Simulation summary

At the PBEsol level, Zr3SiO8 (space group P2/m) (on the lattice of Sn3SiO8) shows a mean NN distance of 1.937 Å and a mean Zr-site bond distance (CN = 6) of 2.061 Å.
According to WC, CrTiNbN3 (space group P-3m1) (P-3m1 order with 0% unlike pairs) has a net magnetic moment μ of 0.34 μB/atom.
According to LDA, ordered Ga₀.₂₅Al₀.₇₅N (space group No. 156) has a ΔEf of -1.44 eV/atom.
According to rev-vdW-DF2, δ-MoN (space group No. 186) (+2% biaxial strain in the (0001) plane, other dimensions held) has a density of electronic states g(E) within roughly 0.4 eV on either side of the Fermi level of 0.392 states/eV per atom.
At the PBEsol level, perovskite-type NbRbO₃ (space group No. 38) shows a ΔEf of -2.54 eV/atom.
According to PET-OMat-S (machine-learned potential), Pd2GeSi (space group P21/m) (remark: without LO-TO splitting) has a top zone-centre optical mode of 334 cm^-1.
At the PBE level, a two-dimensional crystal of GaInSe₃ (remark: doubtful) shows an E_vac − E_CBM of 5.77 eV.
At the r2SCAN+rVV10 level, ReNaO₄ (space group No. 141) shows an electron band mass of 2.61 mₑ.
According to WC, ordered Ge₀.₅Si₀.₅O₂ (space group No. 173) (at 9 GPa) has an orientationally averaged effective hole mass (harmonic average) of 1.905 mₑ.
According to LDA, a two-dimensional crystal of ScCl₃ (on the lattice of FeCl3) has an orientationally averaged effective hole mass (harmonic average) of 0.594 mₑ.
According to PW91, TiPbO₄ (space group No. 65) has a calculated smallest valence-to-conduction band gap at the same k-point of 0.932 eV.
According to PBE, a two-dimensional crystal of NbSSe has a min. optical phonon freq. at Γ (imag. as negative) of 153.4 cm^-1.
According to PET-OMAD-S (machine-learned potential), VTaP₂ (space group No. 5) (-1% biaxial strain in the (001) plane) has a cell volume per atom of 14.1 A^3/atom.
At the PBE level, InGaAl2O6 (space group P-3m1) shows a calculated smallest valence-to-conduction band gap at the same k-point of 2.877 eV.
According to r2SCAN, CuPdOSe (space group Cm) has a density of electronic states g(E) within roughly 0.4 eV on either side of the Fermi level of 0.567 states/eV per atom.
According to MACE-MPA-0 (machine-learned potential), Ga₆N₅P (space group No. 8) (+4.5% uniaxial strain along [010], other dimensions held) has an E_strain of 15.77 meV per atom and a uniaxial stress (+ tensile, − compressive) of 8.180 GPa.
According to PBEsol, FeCoB2 (space group P21/m) (+2.4% shear strain between [100] and [010]) has a mean NN distance of 1.940 Å, a shortest Co–X distance (X in the first shell) of 2.079 Å and a distance from cobalt to the furthest atom in its first coordination sphere of 2.111 Å.
At the PBE level, MoWReO₉ (space group No. 10) shows a density of electronic states g(E) within roughly 0.4 eV on either side of the Fermi level of 0.129 states/eV per atom.
At the r2SCAN level, ordered PbGe₀.₅Si₂.₅ (space group No. 8) shows a ΔEf of 0.28 eV/atom.
According to PBEsol, CuLaOS (space group No. 129) has an orientationally averaged effective hole mass (harmonic average) of 0.721 mₑ.
At the PBE level, monoclinic NiP2 (space group C2/c) shows a K0 of 108 GPa.
At the optB88-vdW level, Sn₂Cs₂Cl₃Br₃ (space group No. 25) shows an orientationally averaged effective hole mass (harmonic average) of 0.126 mₑ.
At the Stillinger-Weber (force field) level, CdHgSTe (space group No. 160) shows a Voigt–Reuss–Hill shear modulus of 21.06 GPa, a Young's modulus (Voigt–Reuss–Hill average) of 55.09 GPa, a c11 of 71.47 GPa, a c12 of 30.68 GPa, a c13 of 34.75 GPa and a c33 of 91.52 GPa.
According to PBEsol, TaLaSn₂O₆ (space group No. 12) has a calculated smallest valence-to-conduction band gap at the same k-point of 1.891 eV.